Formula	Space group	Case	Theory	Remark	Result
monoclinic TlKO	#12	uniaxial strain ∥ [010]: -2.4%	evGW@r²SCAN	-	theoretical band gap E_g 2.41 eV
monoclinic chromium ditelluride (CrTe2)	#12	FM configuration	DFT-PBEsol	-	atomic volume 24.3 Å3/atom
Cs2MgClI3	Immm	-	DFT-PBEsol	-	CBM effective mass 0.41 m_e
rhombohedral InAg3Se2	#155	with the lattice vectors of Ag3AuSe2	DFT-HSE06	-	theoretical band gap E_g 0.00 eV
Zr3Co2Cu	P4/mmm	+0.5% biaxial strain in the (001) plane	DFT-r2SCAN	-	perpendicular strain ε_⊥ along the (001) normal -0.544 %
orthorhombic PtPd3CoAl5	#25	-	DFT-HSE06	-	net spin moment 0.15 Bohr magnetons per atom
orthorhombic V3CP	#63	ε_biax = +1% in the (001) plane	PET-OMat-S (machine-learned potential)	-	strain energy per atom 2.627 meV atom⁻¹; mean in-plane stress (negative in compression) 3.630 GPa
orthorhombic RhIrMoW	#47	-	rev-vdW-DF2	-	bulk modulus B 320 GPa
TaNb2Co2Al7	Cm	-	DFT-PBEsol	doubtful: the average over energy may be far from the value at the Fermi level itself, and can even change the other way	electronic density of states near the Fermi level (within about 0.4 eV) 0.667 states/eV per atom
TiCu4	I4/m	+4.5% biaxial strain in the (001) plane, other dimensions held	EAM (force field)	-	strain energy per atom 23.49 meV atom⁻¹; mean in-plane stress (negative in compression) 6.262 GPa
rhombohedral GaNiSc2O6	#146	-	CHGNet 0.3.0 (machine-learned potential)	-	G_Hill 46.38 GPa; VRH-averaged elastic modulus E 119.9 GPa; C11 199.4 GPa; C12 95.51 GPa; C13 54.81 GPa; C33 112.0 GPa
TiP2O6F2	P-3	-	HSE06+D3	-	atomic volume 13.1 Å3/atom
PtNi4	I4/mmm	spins ferromagnetic	DFT (LDA)	-	electronic density of states near the Fermi level (within about 0.4 eV) 1.607 states/eV per atom; spin polarisation of the electronic states near the Fermi level -47.04 %; maximum site-projected spin moment 0.646 μ_B
monoclinic Mo2TaHfZr4C8	#12	ε_biax = +1% in the (001) plane	PET-OMat-S (machine-learned potential)	-	atomic volume 12.1 Å3/atom
monoclinic CaSeF6	#12	-	DFT-PBEsol	-	onset energy of strong light absorption (abs. coeff. 10/μm) 4.685 eV; optical reflectance for 589 nm light 6.695 %; n at 589 nm 1.698; k (589 nm) 0.000; n at 193 nm 1.766; k (193 nm) 0.031
orthorhombic Ba5SSe4	#71	-	MGGAC	-	m_h* (harmonic average over directions) 0.625 m_e